DFT results

elpasolite cesium sodium scandium chloride by r2SCAN => theoretical density 3.13 g/cm³, cohesive energy 3.83 eV/atom
EuSiF₆ (space group #132) by r2SCAN+U, with Eu²⁺ and U = 5 eV => r2SCAN+U energy of the lowest unoccupied 4f state 14.9 eV, r2SCAN+U energy of the highest occupied 4f state 3.9 eV
Hf9Zr4Fe23 (space group C2/m) by r2SCAN => volume 14.9 Å³ per atom
pyroxene SrCoGe₂O₆ by r2SCAN+U => theoretical density 5.10 g/cm³, decomposition energy (negative if stable) -6 meV/atom
LaGd₃O₄Br₄ (space group #38) by r2SCAN+D3 => volume 20.6 Å³ per atom
Bi2AlS4I (space group C2/m) by HSE06 => calculated minimum direct band gap 2.32 eV
CaCuP (space group #194) by HSEsol => magnetic moment 0.00 Bohr magnetons per atom
CsYbCl₃ (space group #221) by r2SCAN+rVV10 => theoretical density 4.44 g/cm³, decomposition energy (negative if stable) -22 meV/atom, cohesive energy 4.01 eV/atom